DFT results

BEEF-vdW predicts that ordered Bi2Se1.5Te1.5 in R3m has a cell volume per atom of 34.4 Å³ per atom.
PBEsol+D3(BJ) gives NaCdI3 in R-3 (-2% biaxial strain in the (0001) plane) an effective mass of electrons of 0.26 m_e.
GGA-PBEsol predicts that Cu2HgSiSe2Te2 in Fmm2 has an electronic density of states near the Fermi level (within about 0.4 eV) of 0.158 states/eV per atom.
r2SCAN meta-GGA gives USrMg2O6 in R-3 a cell volume per atom of 13.9 Å³ per atom.
r²SCAN+rVV10 gives Fe3SiTe2 in P63/mmc an electronic density of states near the Fermi level (within about 0.4 eV) of 0.451 states/eV per atom, a spin polarization near the Fermi level of 3.03 %, a polycrystalline shear modulus in the Voigt-Reuss-Hill approximation of 23.76 GPa, a polycrystalline Young's modulus (Hill) of 62.26 GPa, an elastic stiffness coefficient c11 of 159.8 GPa and an elastic stiffness coefficient c12 of 96.72 GPa.
r2SCAN meta-GGA gives OsCuBa2O6 in I4/m (-3% equibiaxial strain in (001)) an electronic density of states near the Fermi level (within about 0.2 eV) of 0.549 states/eV per atom, a spin polarization near the Fermi level of 62.46 % and a maximum local spin moment of 1.012 μ_B.
r2SCAN meta-GGA gives Sc6SiTe4S in C2/m an average Si-site bond length (6 nearest neighbors) of 2.629 angstrom.
r2SCAN meta-GGA predicts that NpSb2 in P4/nmm (remark: not the ground state) has a cell volume per atom of 27.7 Å³ per atom.